Compound	Symmetry	System	Theory	Remark	Result
TiTaVSi6	#3	biaxially strained by +1% in the (100) plane	GGA-PBEsol	-	density of states within about 0.2 eV of the Fermi energy 0.308 states/eV per atom; strain-induced change in total energy 3.694 meV per atom; mean in-plane normal stress in the tension-positive convention 4.438 GPa
VSiC2	#186	-	GGA-PBEsol	-	density of states within about 0.2 eV of the Fermi energy 0.474 states/eV per atom
LuZr	#8	uniaxial strain ∥ [010]: -2.4%	GGA-PBEsol	-	density of states within about 0.2 eV of the Fermi energy 1.227 states/eV per atom; strain-induced change in total energy 5.267 meV per atom; uniaxial stress σ (positive in tension) -2.764 GPa
SnGeTe2	#31	-	DFT-LDA	-	density of states within about 0.2 eV of the Fermi energy 0.077 states/eV per atom
Re2N3F3	C2	-	GGA-PBEsol	doubtful	density of states within about 0.2 eV of the Fermi energy 0.124 states/eV per atom
WVN2	Imm2	-	GGA-PBE	-	density of states within about 0.2 eV of the Fermi energy 0.497 states/eV per atom; mean Fermi velocity ⟨vF⟩ 4.031 10⁵ m/s
CoPt2NiSi4	#6	-	GGA-PBEsol	-	density of states within about 0.2 eV of the Fermi energy 0.265 states/eV per atom
HfCrN2	#187	in the HfWN2 lattice	GGA-PBEsol	doubtful	density of states within about 0.2 eV of the Fermi energy 0.424 states/eV per atom; mean Fermi velocity ⟨vF⟩ 1.508 10⁵ m/s
TiMo	#65	-	GGA-PBE	-	density of states within about 0.2 eV of the Fermi energy 1.211 states/eV per atom; mean Fermi velocity ⟨vF⟩ 4.400 10⁵ m/s
In2AlBi3	P3m1	-	GGA-PBE	doubtful	density of states within about 0.2 eV of the Fermi energy 0.065 states/eV per atom
WSnTe4	#156	-	WC+SOC	doubtful: the result may have an error that comes from the set-up or the analysis	density of states within about 0.2 eV of the Fermi energy 0.633 states/eV per atom
Li2InHg	#225	under 2 GPa	WC	-	density of states within about 0.2 eV of the Fermi energy 0.276 states/eV per atom
HfZrSe2Te2	-	sheet, +3% biaxial strain in its plane	GGA-PBEsol	doubtful	density of states within about 0.2 eV of the Fermi energy 0.136 states/eV per atom
CuInO2	#160	+1.5% [11-20] uniaxial strain, lateral dimensions fixed	GGA-PBEsol	-	density of states within about 0.2 eV of the Fermi energy 0.357 states/eV per atom; mean Fermi velocity ⟨vF⟩ 1.655 10⁵ m/s
InGa2PBi2	#119	-	GGA-PBE	-	density of states within about 0.2 eV of the Fermi energy 0.132 states/eV per atom; arithmetic mean of the Voigt and Reuss shear moduli 17.31 GPa; polycrystalline Young's modulus (Hill) 45.56 GPa; elastic stiffness c11 62.97 GPa; elastic stiffness c12 28.65 GPa; elastic stiffness c13 32.36 GPa
MgLuIn3Tl3	#115	biaxially strained by +0.5% in the (001) plane	GGA-PBEsol	-	density of states within about 0.2 eV of the Fermi energy 0.526 states/eV per atom; strain-induced change in total energy 0.185 meV per atom; mean in-plane normal stress in the tension-positive convention 0.126 GPa
Ti4VCN4	Immm	-0.5% biaxial strain in the (001) plane	r2SCAN meta-GGA	-	density of states within about 0.2 eV of the Fermi energy 0.449 states/eV per atom; strain-induced change in total energy 1.012 meV per atom; mean in-plane normal stress in the tension-positive convention -3.208 GPa
VW2CN2	#8	under biaxial strain of +3% in the (010) plane, other dimensions fixed	r2SCAN meta-GGA	-	density of states within about 0.2 eV of the Fermi energy 0.362 states/eV per atom
AuNiSn2	#164	-	PBE+rVV10L	-	density of states within about 0.2 eV of the Fermi energy 0.464 states/eV per atom; mean Fermi velocity ⟨vF⟩ 7.208 10⁵ m/s
Hf2CN	#166	biaxially strained by -1% in the (0001) plane	GGA-PBEsol	-	density of states within about 0.2 eV of the Fermi energy 0.226 states/eV per atom; strain-induced change in total energy 4.302 meV per atom; mean in-plane normal stress in the tension-positive convention -5.829 GPa
CoCu3	#65	-	rSCAN	-	density of states within about 0.2 eV of the Fermi energy 0.495 states/eV per atom; mean Fermi velocity ⟨vF⟩ 4.520 10⁵ m/s; DOS spin polarization near EF -45.35 %; largest on-site spin moment 1.869 Bohr magnetons
IrAl2	#123	uniaxial strain ∥ [110]: +1%	RPBE	-	density of states within about 0.2 eV of the Fermi energy 0.315 states/eV per atom; mean Fermi velocity ⟨vF⟩ 8.580 10⁵ m/s; strain-induced change in total energy 0.547 meV per atom; uniaxial stress σ (positive in tension) 1.002 GPa
Ru3Co	#187	-	GGA-PBE	-	density of states within about 0.2 eV of the Fermi energy 0.925 states/eV per atom; mean Fermi velocity ⟨vF⟩ 4.594 10⁵ m/s; DOS spin polarization near EF -15.09 %; largest on-site spin moment 1.334 Bohr magnetons
γ-TiCu	#129	under 6 GPa	GGA-PBEsol	-	density of states within about 0.2 eV of the Fermi energy 0.592 states/eV per atom; mean Fermi velocity ⟨vF⟩ 3.869 10⁵ m/s
NiSe	#131	+3% [001] uniaxial strain, lateral dimensions fixed	r²SCAN+SOC	doubtful: the average over energy may be far from the value at the Fermi level itself, and can even change the other way	density of states within about 0.2 eV of the Fermi energy 0.607 states/eV per atom
TaCoCuAl	#25	-	DFT-LDA	-	density of states within about 0.2 eV of the Fermi energy 0.656 states/eV per atom; mean Fermi velocity ⟨vF⟩ 3.338 10⁵ m/s
MoVTe2Se2	#156	-	DFT-LDA	-	density of states within about 0.2 eV of the Fermi energy 0.440 states/eV per atom; DOS spin polarization near EF -17.13 %; largest on-site spin moment 0.557 Bohr magnetons
Ni2GeSi	#31	-	GGA-PBE	-	density of states within about 0.2 eV of the Fermi energy 0.278 states/eV per atom
Ca2HfRuO6	#12	in the Sr2HfRuO6 lattice	LAK	-	density of states within about 0.2 eV of the Fermi energy 0.185 states/eV per atom; DOS spin polarization near EF -100 %; largest on-site spin moment 1.517 Bohr magnetons
Ti3V2CN4	#160	+1.8% shear, axes [0001] and [1-100]	GGA-PBE	-	density of states within about 0.2 eV of the Fermi energy 0.484 states/eV per atom
WC-type TaC	-	-	WC	-	density of states within about 0.2 eV of the Fermi energy 0.835 states/eV per atom; mean Fermi velocity ⟨vF⟩ 3.656 10⁵ m/s
Hf2CS2	#139	-	GGA-PBE	doubtful	density of states within about 0.2 eV of the Fermi energy 0.065 states/eV per atom